HSE06 (partly with r²SCAN force constants) + T-matrix and Boltzmann transport run on periclase (magnesium oxide), nickel at the magnesium position (Ni_Mg), charge state +2, free-carrier scattering neglected, defect concentration 1 × 10²⁰ cm⁻³ (remark: the same calculation in r2SCAN missed its lab check on dopants that give free carriers) finished: mode-averaged phonon scattering rate at 2 THz due solely to defect-induced mass disorder = 0.22 ns⁻¹, mode-averaged phonon scattering rate at 3 THz due solely to defect-induced mass disorder = 1.5 ns⁻¹, mode-averaged phonon scattering rate at 4 THz due solely to defect-induced mass disorder = 8.1 ns⁻¹, mode-averaged phonon scattering rate at 6 THz due solely to defect-induced mass disorder = 150 ns⁻¹, mode-averaged phonon scattering rate at 8 THz due solely to defect-induced mass disorder = 40 ns⁻¹, mode-averaged phonon scattering rate at 12 THz due solely to defect-induced mass disorder = 18 ns⁻¹